Ba4As2HBr (R-3m), +1.5% biaxial strain in the (0001) plane; hybrid DFT (HSE06); calculated smallest direct gap: 2.006 eV; energy relative to the unstrained cell: 2.282 meV/atom; mean in-plane stress, positive in tension: 0.663 GPa
orthorhombic SbF3 (No. 40), external pressure of 0.5 GPa; evGW0@r2SCAN; calculated smallest direct gap: 7.858 eV
cubic CaO (No. 221); OFR2; calculated smallest direct gap: 3.236 eV; vs measured: CaO (phase not stated): smallest direct gap 6.88 eV (2 K, at X)
monoclinic CdPb5S6 (No. 12); DFT-PBEsol; calculated smallest direct gap: 0.721 eV